Computed values

crystal; symmetry; case; functional; remark; isotropic ¹¹⁹Sn hyperfine coupling constant A_iso [MHz]; ¹¹⁹Sn dipolar hyperfine coupling T (A∥ = a_iso + 2T) [MHz]
rutile SnO2; P4_2/mnm; Ta_Sn-Zn_Sn complex, charge +1, spin 1, about C1 symmetry, nucleus: Sn with 6 O at 2.02 to 2.19 Å, 4.93 Å from the atom with the most spin; r2SCAN on HSE06 geometries; the isotropic part lacks core polarization; 79.5; 2.87